First-principles data

compound  case  theory  remark  result
amorphous In-Ga oxide (In:Ga = 1:5)  O atom (bonded to 3 Ga; 3.72 Å from the defect) at interstitial H (charge -1; as H on metal; nearest metals Ga at 1.6 Å, Ga at 1.9 Å, Ga at 2.6 Å, Ga at 2.9 Å and Ga at 3.0 Å)  LAK on r²SCAN geometries  such values missed their lab check; a learned potential made the glass; usually not the lowest form at this charge  oxygen-17 quadrupolar coupling C_Q 4.67 MHz
In-Ga-Zn oxide (amorphous, 1:4:1 metal atomic ratio)  O atom (bonded to 1 Ga and 2 Zn at 1.82 to 2.01 Å), defect-free, quenched sample 3  DFT-r2SCAN  such values missed their lab check; a learned potential made the glass  oxygen-17 quadrupolar coupling C_Q -3.27 MHz; η (EFG) 0.76
a-InZnO (In:Zn = 2:1)  O atom (bonded to 3 In and 1 Zn; 2.97 Å from the defect) at two interstitial H from a split H2 (charge 0; as one H on metal and a hydroxyl; the metals nearest to either H are Zn at 1.7 Å, In at 2.1 Å, In at 2.6 Å, In at 2.8 Å and In at 2.9 Å)  HSE06 on r²SCAN geometries  such values missed their lab check; a learned potential made the glass  oxygen-17 quadrupolar coupling C_Q 3.24 MHz
In-Ga-Zn oxide (amorphous, 3:1:2 metal atomic ratio)  O atom (bonded to 2 In and 1 Ga; 2.56 Å from the defect) at an O vacancy (charge +2; the missing O was bonded to 4 In; nearest metals In at 2.3 Å, In at 2.4 Å, In at 2.5 Å, In at 2.6 Å and Ga at 3.5 Å)  HSE06 on r²SCAN geometries  such values missed their lab check; a learned potential made the glass  oxygen-17 quadrupolar coupling C_Q 5.88 MHz
In-Ga-Zn oxide (amorphous, 1:3:6 metal atomic ratio)  O atom (bonded to 4 Zn at 1.92 to 2.01 Å), defect-free, quenched sample 5  DFT-r2SCAN  such values missed their lab check; a learned potential made the glass  oxygen-17 quadrupolar coupling C_Q 1.16 MHz; η (EFG) 0.27
amorphous In-Zn oxide (In:Zn = 1:3)  O atom (bonded to 2 In and 2 Zn; 3.47 Å from the defect) at an O vacancy holding one H (charge -1; as H on metal; the missing O was bonded to 3 In and 1 Zn; nearest metals In at 1.6 Å, In at 2.0 Å, Zn at 2.3 Å, In at 2.7 Å and In at 3.6 Å)  DFT-r2SCAN  such values missed their lab check; a learned potential made the glass; it may ionize in a larger cell; metals trap two of the electrons, and in HSE06 such forms are almost never as stable as charge +1  oxygen-17 quadrupolar coupling C_Q 1.61 MHz; η (EFG) 0.87
In-Ga-Zn oxide (amorphous, 3:1:1 metal atomic ratio)  O atom (bonded to 2 In, 1 Ga and 1 Zn; 3.19 Å from the defect) at an O vacancy holding one H (charge +1; as H on metal; the missing O was bonded to 1 In and 2 Ga; nearest metals Ga at 1.9 Å, Ga at 2.2 Å, In at 2.8 Å, In at 3.4 Å and In at 3.5 Å)  DFT-r2SCAN  such values missed their lab check; a learned potential made the glass  oxygen-17 quadrupolar coupling C_Q 3.31 MHz; η (EFG) 0.70
a-GaZnO (Ga:Zn = 1:2)  O atom (bonded to 2 Ga and 1 Zn; 1.81 Å from the defect) at an O vacancy (charge +2; the missing O was bonded to 1 Ga and 2 Zn; nearest metals Ga at 1.9 Å, Zn at 2.6 Å, Zn at 3.0 Å, Ga at 3.0 Å and Zn at 3.6 Å)  LAK on r²SCAN geometries  such values missed their lab check; a learned potential made the glass; the sign means little, as η is near 1  oxygen-17 quadrupolar coupling C_Q -4.57 MHz